Computed values

At the binary-encounter-Bethe (BEB) theory on G0W0 levels//ωB97X-D3(BJ) level, gaseous Htfac (name: trifluoroacetylacetone (enol)) (remark: not checked against measurements) shows an electron-impact ionization rate constant (Maxwellian EEDF, T_e = 2 eV) of 1.8e-16 m³/s, an electron-impact ionization rate constant (Maxwellian EEDF, T_e = 3 eV) of 1.7e-15 m³/s, an electron-impact ionization rate constant (Maxwellian EEDF, T_e = 5 eV) of 1.3e-14 m³/s and an electron-impact ionization rate constant (Maxwellian EEDF, T_e = 10 eV) of 8.5e-14 m³/s.